When substitutional N on the Si site at the MoSi2(110)/Si(111) interface (at a coverage of 1.95 × 10¹⁴ atoms cm⁻²) is calculated with HSE06 (remark: another sort of site lies lower; an idealized interface; the same calculation in r2SCAN failed its lab check), the shift of the electron barrier (doped less clean) is 0.13 eV. When Ru5Si3(010) on top of YTaO4(001) is calculated with r2SCAN+rVV10 with HSE06 band edges (remark: this method failed a lab check: a barrier's change between two metals on one substrate), the electron barrier is 1.52 eV and the hole barrier is 4.12 eV. When a SrAg5(0001)/CaF2(111) junction is calculated with r2SCAN+rVV10 (remark: this method failed a lab check: work of separation), the work of separation is 0.48 J/m². When the interface between largely disordered HfNi and a-HfO2, interfacial oxygen 4.5 nm⁻² is calculated with r2SCAN with HSE06 band edges (remark: a learned potential made the glass; doubtful), the hole barrier is 4.334 eV.